r²SCAN run on Th2Pt4P3 [I-4m2] finished: volume = 19 Å3/atom
r²SCAN run on GdCoGa2 [Cmmm, orthorhombic] finished: volume = 18 Å3/atom
r2SCAN+rVV10 run on defect chalcopyrite ZnIn2Se4 finished: mass density = 5.41 g/cm3, energy above the convex hull of competing phases = -19 meV atom⁻¹, atomisation energy per atom = 3.28 eV atom⁻¹; vs experiment: density = 5.36 g/cm³ (direct experimental density, not x-ray)
r²SCAN run on AlTa3O9 [C2/c] finished: volume = 14 Å3/atom
r2SCAN+rVV10 run on NaHoCl4 [P-1, triclinic], (111) surface plane finished: surface energy = 0.3 J/m2
r²SCAN run on Al4SnO7 [Pmn2_1, orthorhombic] finished: elastic shear modulus = 37 GPa, modulus of elasticity = 91 GPa
r2SCAN+rVV10 run on hexagonal CdS, (10-10) surface plane finished: surface energy = 0.5 J/m2
HSE run on Fe2WO6 [P4_2/mnm, tetragonal] finished: K_HSE06 = 215 GPa, elastic shear modulus μ at the HSE06 level = 105 GPa, Young's modulus E from the HSE06 hybrid functional = 271 GPa
r²SCAN run on CaGeN [C2/m, monoclinic], (22-1) surface plane finished: surface energy = 0.5 J/m2
diffusion Monte Carlo on cohesion (with LDA's fixed nodes) run on magnesite (MgCO3) [R-3c] finished: E_coh (DMC) = 5.73 eV atom⁻¹; vs experiment: cohesive energy = 2707.7 kJ/mol, or 5.6127 eV per atom (enthalpy of atomisation at 298 K)
r²SCAN run on Cu3Nb2O8 [P-1, triclinic] finished: formation energy from the elements = -1.9 eV atom⁻¹
r2SCAN+U run on Ba3NiO4 [R-3, rhombohedral] finished: volume = 19 Å3/atom
derived from our DFT code (r2SCAN) and from the RPA on formation and cohesion (on r2SCAN's orbitals) run on BaTaO3 [Pm-3m, cubic] finished: RPA–DFT formation energy discrepancy = 0.033 eV atom⁻¹
r²SCAN run on Co2VSe3 [P6_3/mmc, hexagonal] finished: elastic shear modulus = 38 GPa, modulus of elasticity = 100 GPa
r²SCAN run on BaMo6S8 [R-3, rhombohedral] finished: elastic shear modulus = 35 GPa, modulus of elasticity = 88 GPa
r²SCAN run on Ga2Zr5N3 [R-3m, rhombohedral], (01-12) surface plane finished: workfunction = 3.4 eV
r2SCAN+rVV10 run on Ag2SnF7 [C2/c, monoclinic] (remark: the magnetic order is undecided) finished: highest magnetic moment on any atom = 0.33 μ_B, magnetization = 0.09 T, energy gain of the FM state over the most stable alternative spin configuration = 0.0 meV per magnetic atom
r²SCAN run on Ti5P3 [P6_3/mcm, hexagonal] finished: mass density = 4.77 g/cm3, energy above the convex hull of competing phases = 33 meV atom⁻¹, atomisation energy per atom = 5.40 eV atom⁻¹, total DOS at the Fermi energy = 0.87 per eV per atom; vs experiment: density = 4.82 g/cm³ (X-ray)
r2SCAN+DMFT at 600 K with a fixed double counting run on Ti5Ge3 [P6_3/mcm, hexagonal], double counting: fixed, bands: r2scan, kelvin: 600 finished: proportion of states on the magnetic ions at the poorer edge of the DMFT band gap, defined as 0 if the gap is absent or set by a broad band = 0.00 %
r²SCAN run on Fe3Co [P4/mmm, tetragonal], (112) surface plane finished: workfunction = 4.2 eV
r²SCAN run on Ir3Si2 [P-3m1] finished: elastic shear modulus = 113 GPa, modulus of elasticity = 298 GPa
r²SCAN run on Sr3SnS4 [Pmmm, orthorhombic] finished: mass density = 3.92 g/cm3, energy above the convex hull of competing phases = 41 meV atom⁻¹, atomisation energy per atom = 4.49 eV atom⁻¹
derived from VASP (r2SCAN) and from the RPA on formation and cohesion (on r2SCAN's orbitals) run on Li6Nb2O7 [P-1] finished: shift in formation energy E_f on going from DFT to RPA = 0.023 eV atom⁻¹
r²SCAN run on Ca3AlAs3 [Pnma, orthorhombic] finished: mass density = 3.59 g/cm3, energy above the convex hull of competing phases = -30 meV atom⁻¹, atomisation energy per atom = 3.90 eV atom⁻¹